Task: estimate the strained cells' stresses (r2SCAN+rVV10) result for K₂ZnSnTe₄ (space group I4̄2m).
Answer: longitudinal modulus C_L as entered in AMSET 41 GPa

Task: estimate the hybrid DFT (HSE06) result for SrCdGa4O8 (space group Imm2).
Answer: computed minimum direct energy gap 4.04 eV